compound	system	theory	remark	result
Ge(111), with one H on each top Ge atom	band of the symmetric Hf-Cl stretch of Cl bonded to Hf (one mode per cell) at the reacting site after the step Ge-H* + HfCl4 → Ge-HfCl3* + HCl, 1.2 nm² cell	PBEsol	not checked against measurements; the product may have lower forms	infrared intensity (per cell, field normal to the surface) 12 km/mol
SiO2(101) (α-cristobalite, 4.9 single silanols/nm²)	band of the Mo-O stretch of O bonded to Mo and Si (mixed with the Si-O stretch of O bonded to Mo and Si; one mode per cell) at the reacting site after the step O-MoCl4* + H2O + H2O → O-MoCl3(OH)* + HCl + H2O (earlier: MoCl5 binds at O-H and loses Cl as HCl), 1.6 nm² surface cell	PBEsol	not checked against measurements; the product may have lower forms	infrared intensity (per cell, field normal to the surface) 390 km/mol
otherwise hydrogen-covered silicon (110) face	band of the antisymmetric deformation of SiH3 bonded to Si (2 modes per cell) at the reacting site after the step Si2H6(g) → Si2H5* + H* (at two bonded surface atoms (bare Si and bare Si)), 1.3 nm² surface cell	PBEsol	not checked against measurements; the product may have lower forms	infrared intensity (per cell, field normal to the surface) 39 km/mol
hydroxylated m-HfO2(-111) with 2.3 terminal and 2.3 bridging OH groups per nm²	band of the O-H stretch of hydrogen-bonded OH bonded to two Hf (one mode per cell) at the reacting site after the step O-H* + SiMe3Cl → O-SiMe3* + HCl, 1.3 nm² surface cell	PBEsol	not checked against measurements; the product may have lower forms	infrared intensity (per cell, field normal to the surface) 59 km/mol
bare α-Al2O3(0001)	band of the symmetric N-C stretch of CH3 bonded to N (mixed with the rock of CH3 bonded to N; one mode per cell) at the reacting site after the step SiMe3(NMe2) → SiMe3* + NMe2*, 1.4 nm² cell	PBEsol	not checked against measurements; the product may have lower forms; rough, from few k-points	infrared intensity (per cell, summed over both in-plane directions) 17 km/mol
(0001) surface of β-Si3N4 bearing 6.0 NH2 and 6.0 NH per square nanometer	band of the rock of CH3 bonded to Si (mixed with the antisymmetric Si-C stretch of CH3 bonded to Si; the 2nd highest in wavenumber of 3 such; 2 modes per cell) at the reacting site after the step N-H* + SiMe3Cl → N-SiMe3* + HCl, 1.5 nm² surface cell	rev-vdW-DF2	not checked against measurements; the product may have lower forms	infrared intensity (per cell, field normal to the surface) 3.2 km/mol
OH-terminated 4H-SiC(0001) (one OH per surface Si atom)	band of the rock of CH3 bonded to Si (mixed with the antisymmetric Si-C stretch of CH3 bonded to Si; the 2nd highest in wavenumber of 3 such; 2 modes per cell) at the reacting site after the step O-H* + SiMe3(NMe2) → O-SiMe3* + HNMe2, 1.0 nm² surface cell	rev-vdW-DF2	not checked against measurements; an idealized termination; the product may have lower forms	infrared intensity (per cell, field normal to the surface) 2.1 km/mol
clean Ru(0001) surface	band of the skeletal bend at N bonded to two C, Hf and Ru (mixed with the rock of CH3 bonded to N; the higher in wavenumber of 2 such; 2 modes per cell) at the reacting site after the step Hf(NMe2)4 → Hf(NMe2)3* + NMe2*, 1.0 nm² surface cell	r2SCAN+rVV10	not checked against measurements; the product may have lower forms	infrared intensity (per cell, field normal to the surface) 0.5 km/mol